Calculated properties

amorphous Ga-Zn oxide (Ga:Zn = 5:1), Ga atom (bonded to 4 O; 3.47 Å from the defect) at an O vacancy holding one H (charge -1; as H on metal; the missing O was bonded to 3 Ga; nearest metals Ga at 1.5 Å, Ga at 1.5 Å, Ga at 1.8 Å, Ga at 3.3 Å and Ga at 3.5 Å) by DFT (r2SCAN) (remark: such values missed their lab check; a learned potential made the glass; metals trap two of the electrons) -> ⁷¹Ga QCC (C_Q) -16.6 MHz, quadrupolar asymmetry parameter ηQ 0.87
amorphous ternary oxide containing indium and gallium in a mole ratio of 1 to 5, Ga atom (bonded to 5 O; 3.82 Å from the defect) at an O vacancy holding one H (charge +1; as H on metal; the missing O was bonded to 3 Ga; nearest metals Ga at 1.9 Å, Ga at 2.1 Å, Ga at 2.4 Å, Ga at 3.4 Å and Ga at 3.6 Å) by LAK on r²SCAN geometries (remark: such values missed their lab check; a learned potential made the glass; includes a lasting rearrangement of the glass) -> ⁷¹Ga QCC (C_Q) 11.7 MHz